Q: What does DD-r2SCAN give for a vacancy on the aluminum sublattice (VAl) in theta-aluminum(III) oxide (Al site with O coordination number 4 and average bond distance 1.77 Å, supercell moment 2 μB for charge +1, 3 μB for charge 0) (remark: the spin is unsure; one vibration describes it poorly; from an extrapolated curve; such values missed their lab check)?
A: The S (q = 0, from the q = +1 geometry) is 150.